According to DFT (r2SCAN), BaCeN<sub>6</sub>W<sub>2</sub> in Amm2, #38 has a minimum tungsten–nitrogen bond distance d<sub>min</sub> of 1.78 angstrom, a minimum cerium–nitrogen bond distance d<sub>min</sub> of 2.29 angstrom and a minimum barium–nitrogen bond distance d<sub>min</sub> of 2.71 angstrom. At the r2SCAN+rVV10 level, Ag<sub>5</sub>AsCl<sub>2</sub>Se<sub>4</sub> in Amm2, #38 shows a minimum arsenic–selenium bond distance d<sub>min</sub> of 2.35 angstrom, a minimum silver–selenium bond distance d<sub>min</sub> of 2.59 angstrom and a minimum silver–chlorine bond distance d<sub>min</sub> of 2.62 angstrom. According to DFT (r2SCAN), B<sub>9</sub>Li<sub>4</sub>S<sub>9</sub> in P-1, #2 has a B–B nearest-neighbor distance of 1.75 angstrom, a minimum boron–sulfur bond distance d<sub>min</sub> of 1.76 angstrom and a minimum lithium–sulfur bond distance d<sub>min</sub> of 2.34 angstrom. According to DFT (r2SCAN), L12 TiZn<sub>3</sub> has a minimum titanium–zinc bond distance d<sub>min</sub> of 2.74 angstrom. At the r2SCAN+rVV10 level, Ba2ZnSbN in P21/m shows a minimum zinc–nitrogen bond distance d<sub>min</sub> of 1.90 angstrom, a minimum barium–nitrogen bond distance d<sub>min</sub> of 2.62 angstrom and a minimum zinc–antimony bond distance d<sub>min</sub> of 2.65 angstrom. At the DFT (r2SCAN) level, C<sub>5</sub>Zr<sub>6</sub> in C2/c, #15 shows a minimum zirconium–carbon bond distance d<sub>min</sub> of 2.25 angstrom. At the DFT (r2SCAN) level, GeNi<sub>8</sub>Si<sub>7</sub> in P-1, #2 shows a minimum nickel–silicon bond distance d<sub>min</sub> of 2.25 angstrom and a minimum nickel–germanium bond distance d<sub>min</sub> of 2.32 angstrom. At the DFT (r2SCAN) level, AuCa<sub>2</sub>Ga<sub>7</sub> in P-4m2, #115 shows a Ga–Ga nearest-neighbor distance of 2.46 angstrom, a minimum gold–gallium bond distance d<sub>min</sub> of 2.60 angstrom and a minimum calcium–gallium bond distance d<sub>min</sub> of 3.23 angstrom. According to r2SCAN+rVV10, C<sub>16</sub>H<sub>14</sub>O<sub>2</sub> in P2<sub>1</sub>2<sub>1</sub>2, #18 has a minimum carbon–hydrogen bond distance d<sub>min</sub> of 1.08 angstrom, a minimum carbon–oxygen bond distance d<sub>min</sub> of 1.22 angstrom and a C–C nearest-neighbor distance of 1.38 angstrom. At the DFT (r2SCAN) level, CoFe<sub>3</sub>La<sub>2</sub>Si<sub>4</sub> in P-4m2, #115 shows a minimum cobalt–silicon bond distance d<sub>min</sub> of 2.33 angstrom, a minimum iron–silicon bond distance d<sub>min</sub> of 2.33 angstrom and a minimum lanthanum–silicon bond distance d<sub>min</sub> of 3.18 angstrom. According to DFT (r2SCAN), Be<sub>2</sub>F<sub>5</sub>K in C2, #5 has a minimum beryllium–fluorine bond distance d<sub>min</sub> of 1.49 angstrom and a minimum potassium–fluorine bond distance d<sub>min</sub> of 2.68 angstrom. According to DFT (r2SCAN), BiO<sub>4</sub>Ra<sub>2</sub> in I4/mmm, #139 has a minimum bismuth–oxygen bond distance d<sub>min</sub> of 2.20 angstrom and a minimum radium–oxygen bond distance d<sub>min</sub> of 2.67 angstrom. According to DFT (r2SCAN), CoSn<sub>2</sub> in C2/m, #12 has a minimum cobalt–tin bond distance d<sub>min</sub> of 2.50 angstrom. At the DFT (r2SCAN) level, InPd<sub>3</sub>Ti in C2/c, #15 shows a minimum titanium–palladium bond distance d<sub>min</sub> of 2.68 angstrom and a minimum palladium–indium bond distance d<sub>min</sub> of 2.73 angstrom. At the r2SCAN+U+rVV10 level, I<sub>4</sub>MnNi in R-3m, #166 shows a minimum nickel–iodine bond distance d<sub>min</sub> of 2.79 angstrom and a minimum manganese–iodine bond distance d<sub>min</sub> of 2.89 angstrom. According to DFT (r2SCAN), GeH<sub>2</sub>K<sub>3</sub>NO<sub>3</sub> in P-1, #2 has a minimum nitrogen–hydrogen bond distance d<sub>min</sub> of 1.03 angstrom, a minimum germanium–oxygen bond distance d<sub>min</sub> of 1.75 angstrom and a minimum potassium–oxygen bond distance d<sub>min</sub> of 2.62 angstrom. According to DFT (r2SCAN), Cu<sub>3</sub>Sc<sub>3</sub>Zr<sub>2</sub> in Immm, #71 has a minimum scandium–copper bond distance d<sub>min</sub> of 2.72 angstrom and a minimum zirconium–copper bond distance d<sub>min</sub> of 2.80 angstrom. At the r2SCAN+rVV10 level, Ba2AgTe in Cmcm shows an Ag–Ag nearest-neighbor distance of 2.96 angstrom and a minimum barium–tellurium bond distance d<sub>min</sub> of 3.43 angstrom. According to r2SCAN+U, CsI<sub>6</sub>Np in R-3m, #166 has a minimum neptunium–iodine bond distance d<sub>min</sub> of 2.99 angstrom and a minimum cesium–iodine bond distance d<sub>min</sub> of 4.05 angstrom. At the DFT (r2SCAN) level, AsGeSc<sub>2</sub> in R-3m, #166 shows a minimum scandium–arsenic bond distance d<sub>min</sub> of 2.70 angstrom and a minimum scandium–germanium bond distance d<sub>min</sub> of 2.80 angstrom. According to r2SCAN+U+rVV10, Br<sub>6</sub>KNiRu in P312, #149 has a minimum ruthenium–bromine bond distance d<sub>min</sub> of 2.51 angstrom, a minimum nickel–bromine bond distance d<sub>min</sub> of 2.55 angstrom and a minimum potassium–bromine bond distance d<sub>min</sub> of 3.22 angstrom. According to DFT (r2SCAN), Ba<sub>2</sub>S<sub>6</sub>TiV in C2/m, #12 has a minimum vanadium–sulfur bond distance d<sub>min</sub> of 2.15 angstrom, a minimum titanium–sulfur bond distance d<sub>min</sub> of 2.25 angstrom and a minimum barium–sulfur bond distance d<sub>min</sub> of 3.14 angstrom. According to DFT (r2SCAN), CaIn in I4/mmm, #139 has an In–In nearest-neighbor distance of 3.21 angstrom and a minimum calcium–indium bond distance d<sub>min</sub> of 3.33 angstrom. At the DFT (r2SCAN) level, Ag<sub>2</sub>InY<sub>2</sub> in P4/mbm, #127 shows an Ag–Ag nearest-neighbor distance of 2.80 angstrom, a minimum yttrium–silver bond distance d<sub>min</sub> of 2.96 angstrom and a minimum silver–indium bond distance d<sub>min</sub> of 3.08 angstrom. At the r2SCAN+U+rVV10 level, CsAgCo2Cl6 in C2/c shows a minimum cobalt–chlorine bond distance d<sub>min</sub> of 2.24 angstrom, a minimum silver–chlorine bond distance d<sub>min</sub> of 2.71 angstrom and a minimum cesium–chlorine bond distance d<sub>min</sub> of 3.38 angstrom. At the DFT (r2SCAN) level, ScCo4Ga3 in P4/mmm shows a minimum cobalt–gallium bond distance d<sub>min</sub> of 2.48 angstrom and a minimum scandium–cobalt bond distance d<sub>min</sub> of 2.59 angstrom. According to DFT (r2SCAN), CaLi<sub>3</sub>N<sub>3</sub>Re in R-3, #148 has a minimum rhenium–nitrogen bond distance d<sub>min</sub> of 1.89 angstrom, a minimum lithium–nitrogen bond distance d<sub>min</sub> of 1.94 angstrom and a minimum calcium–nitrogen bond distance d<sub>min</sub> of 2.56 angstrom. According to r2SCAN+U, Br<sub>6</sub>NaNpTl<sub>2</sub> in P2<sub>1</sub>/c, #14 has a minimum neptunium–bromine bond distance d<sub>min</sub> of 2.90 angstrom, a minimum sodium–bromine bond distance d<sub>min</sub> of 2.93 angstrom and a minimum thallium–bromine bond distance d<sub>min</sub> of 3.30 angstrom. At the DFT (r2SCAN) level, B<sub>2</sub>SeTi<sub>5</sub> in I4/mcm, #140 shows a B–B nearest-neighbor distance of 1.89 angstrom, a minimum titanium–boron bond distance d<sub>min</sub> of 2.33 angstrom and a minimum titanium–selenium bond distance d<sub>min</sub> of 2.61 angstrom. At the r2SCAN+rVV10 level, La<sub>2</sub>PSe in R-3m, #166 shows a minimum lanthanum–phosphorus bond distance d<sub>min</sub> of 2.97 angstrom and a minimum lanthanum–selenium bond distance d<sub>min</sub> of 3.10 angstrom. According to r2SCAN+rVV10, Rb3CePu2Se6 in C2/m has a minimum plutonium–selenium bond distance d<sub>min</sub> of 2.95 angstrom, a minimum cerium–selenium bond distance d<sub>min</sub> of 2.99 angstrom and a minimum rubidium–selenium bond distance d<sub>min</sub> of 3.41 angstrom. According to r2SCAN+rVV10, Br<sub>4</sub>F<sub>2</sub>Rb<sub>2</sub>Ti in I4/mmm, #139 has a minimum titanium–fluorine bond distance d<sub>min</sub> of 1.82 angstrom, a minimum titanium–bromine bond distance d<sub>min</sub> of 2.55 angstrom and a minimum rubidium–bromine bond distance d<sub>min</sub> of 3.50 angstrom.